Simulation summary

| Crystal | Case | Theory | Remark | Result |
|---|---|---|---|---|
| amorphous In-Zn-O with In:Zn = 2:1 | In atom (bonded to 4 O at 2.03 to 2.18 Å), quenched sample no. 1, free of defects | r²SCAN with semicore states | such values missed their lab check, which had only other elements; a learned potential made the glass | C_Q (e²qQ/h) of ¹¹⁵In -311 MHz |
| amorphous In-Ga-Zn oxide (In:Ga:Zn = 2:1:2) | In atom (bonded to 5 O at 2.07 to 2.26 Å), defect-free, quenched sample 2 | r²SCAN with semicore states | such values missed their lab check, which had only other elements; a learned potential made the glass | C_Q (e²qQ/h) of ¹¹⁵In -245 MHz |
| amorphous InGaZnO_x (In/Ga/Zn molar ratio 2/1/1) | In atom (bonded to 4 O at 2.04 to 2.11 Å), quenched sample no. 7, free of defects | r²SCAN | such values missed their lab check, which had only other elements; a learned potential made the glass; the sign means little, as η is near 1 | C_Q (e²qQ/h) of ¹¹⁵In 204 MHz; electric field gradient asymmetry parameter 0.93 |
| non-crystalline InGaZnO4 | In atom (bonded to 6 O; 3.07 Å from the defect) at interstitial H (charge -1; as H on metal; nearest metals Ga at 1.6 Å, In at 2.5 Å, In at 2.8 Å, In at 3.1 Å and Ga at 3.2 Å) | LAK on r²SCAN geometries | such values missed their lab check, which had only other elements; a learned potential made the glass; usually not the lowest form at this charge | C_Q (e²qQ/h) of ¹¹⁵In 183 MHz |
| amorphous In-Ga-Zn oxide (In:Ga:Zn = 1:1:2) | In atom (bonded to 5 O; to 6 O without the defect; 2.78 Å from the defect) at an O vacancy holding two H (charge +2; as one H on metal and a hydroxyl; the missing O was bonded to 3 In and 1 Zn; nearest metals Zn at 1.9 Å, In at 2.0 Å, In at 2.3 Å, In at 2.9 Å and Zn at 3.7 Å) | HSE06 on r²SCAN geometries | such values missed their lab check, which had only other elements; a learned potential made the glass | C_Q (e²qQ/h) of ¹¹⁵In -131 MHz |
| amorphous In-Ga-O with In:Ga = 2:1 | In atom (bonded to 6 O; 3.96 Å from the defect) at an O vacancy (charge +2; the missing O was bonded to 1 In and 2 Ga; nearest metals Ga at 2.1 Å, In at 2.4 Å, Ga at 2.6 Å, In at 3.3 Å and In at 3.3 Å) | r²SCAN | such values missed their lab check, which had only other elements; a learned potential made the glass; the sign means little, as η is near 1 | C_Q (e²qQ/h) of ¹¹⁵In 108 MHz; electric field gradient asymmetry parameter 0.91 |
| amorphous In-Zn-O with In:Zn = 1:1 | In atom (with a share of the trapped electrons; neighbours O at 2.13, 2.21, 2.29 and 2.36 Å; nearest metal Zn at 2.83 Å; 1.67 Å from the defect) at an O vacancy (charge 0; the missing O was bonded to 2 In and 1 Zn; nearest metals Zn at 1.7 Å, In at 1.7 Å, In at 2.1 Å, In at 3.2 Å and In at 3.4 Å) | HSE06 on r²SCAN geometries | such values missed their lab check, which had only other elements; a learned potential made the glass; the sign means little, as η is near 1 | C_Q (e²qQ/h) of ¹¹⁵In -189 MHz; electric field gradient asymmetry parameter 0.90 |
| amorphous InGaZnO_x (In/Ga/Zn molar ratio 4/2/3) | In atom (with a share of the trapped electrons; neighbours O at 2.06, 2.11, 2.22 and 2.36 Å; nearest metal In at 2.72 Å; 3.79 Å from the defect) at interstitial H (charge -1; as a hydroxyl; nearest metals Zn at 2.4 Å, Ga at 2.5 Å, Zn at 3.0 Å, In at 3.2 Å and Ga at 3.3 Å) | HSE06 on r²SCAN geometries | such values missed their lab check, which had only other elements; a learned potential made the glass; it may ionize in a larger cell; metals trap two of the electrons, and in HSE06 such forms are almost never as stable as charge +1; includes a lasting rearrangement of the glass | C_Q (e²qQ/h) of ¹¹⁵In -227 MHz; electric field gradient asymmetry parameter 0.77 |